Crystal; Space group; Functional; net spin moment [μB per atom]
AuBaH; P4/nmm; r²SCAN+rVV10; 0.0